DFT-PBEsol gives the (100) surface plane of NpCuPO (P4/nmm) (3.7 Å thick film) a net spin moment of 0.81 μB per atom. r²SCAN+rVV10 predicts that the (110) surface plane of CoNiCu3Al5 (P4mm) (6.2 Å thick film) has a net spin moment of 0.09 μB per atom. DFT-HSE06 predicts that KMnTe2 (I-4m2) has a net spin moment of 1.00 μB per atom. HSEsol predicts that MnCo2Ga3 (P4/mmm) has a net spin moment of 0.55 μB per atom. DFT-r2SCAN predicts that the (100) surface of SrMnSb2 (P4/nmm) (6.5 Å film) (remark: not the ground state) has a net spin moment of 0.67 μB per atom. DFT-PBEsol predicts that the (111) surface of Cr2Pt6B (Fm-3m) (18.4 Å film) has a net spin moment of 0.76 μB per atom. DFT-HSE06 predicts that the (110) surface plane of Mg3VRh4 (P4/mmm) (10.8 Å thick film) has a net spin moment of 0.09 μB per atom. DFT-PBEsol gives the (100) surface of CoIn2 (Fddd) (5.2 Å film) a net spin moment of 0.30 μB per atom. DFT-PBEsol gives the (001) surface plane of Fe5Co6Si (Immm) (11.8 Å thick film) a net spin moment of 1.86 μB per atom. DFT-HSE06 predicts that the (100) surface of YbFe4Ge2 (P42/mnm) (10.6 Å film) has a net spin moment of 1.53 μB per atom. DFT-r2SCAN gives a (11-20) surface slab of TiCoAl2 (thickness t ≈ 8 Å (ordered-cell indices), Ge substitution at the outermost Al sites) (remark: doubtful: the run may have ended in a false, metastable or unconverged electronic or spin state) a net spin moment of 0.50 μB per atom. DFT-r2SCAN gives the (101) surface plane of Cu2ZrF8 (I422) (9.4 Å thick film) a net spin moment of 0.18 μB per atom.